Simulation summary

intermetallic Mg4RhPd2Au(11-20) surface [R-3m], 11.1 Å thick; r2SCAN+SOC; electron work function 4.19 eV
intermetallic WCo4Al(10-10) surface [P-3m1], 8.0 Å thick; DFT (r2SCAN); electron work function 4.48 eV
intermetallic Fe2PdNi6, (001) slab, thickness ≈ 7 Å, indices referred to the ordered cell; DFT-PBEsol; electron work function 4.57 eV
B31 rhodium germanide(001) surface, 9.7 Å thick; DFT-PBEsol; electron work function 4.62 eV